Computed values

r2SCAN on r2SCAN+rVV10 geometries run on bare Ru(0001), surface Ru atom (bonded to 9 Ru, and to Cl of the adsorbate; level with the adsorbate-free surface's top heavy atom; one of 2 alike) beside intact adsorbed HfCl4, coverage 0.99 per nm² finished: Bader charge on Ru in the ground state = 0.07 e, QTAIM charge of Ru in the presence of the core hole, including the hole's charge = -0.21 e
r2SCAN on r2SCAN+rVV10 geometries run on bare RuAl(110) surface, surface Ru atom (bonded to 6 Al and 4 Ru, and to 2 C of the adsorbate; 0.1 Å above the adsorbate-free surface's top heavy atom) beside intact adsorbed acetylacetone (enol), surface coverage 1.00 nm⁻² finished: Bader charge on Ru in the ground state = -1.33 e, QTAIM charge of Ru in the presence of the core hole, including the hole's charge = -1.29 e